First-principles data

compound, symmetry, case, theory, result, observed
hexagonal InGaO3, -, uniaxially strained by -2.25% along [11-20], r2SCAN, theoretical smallest direct gap 2.514 eV, "unstrained InGaO3 (β-Ga2O3 type, C2/m): band gap = 3.3 eV (approximate)"
CaZnPH, R-3m, -, rev-vdW-DF2, directionally averaged hole effective mass (harmonic mean) 0.250 mₑ; isotropic shear modulus μ (Hill approximation) 46.73 GPa; Young's modulus (Voigt–Reuss–Hill average) 112.0 GPa; c11 134.7 GPa; c12 36.26 GPa, -
rhombohedral In2Ga2As3Sb, R3m, -, LDA, density of states within about 0.2 eV of the Fermi energy 0.038 states/eV per atom, -
TaReSi, P-62m, -, r2SCAN, V/N 15 Å³/atom, -